Nb3WMo [C2/m] by r²SCAN => formation energy -0.08 eV atom⁻¹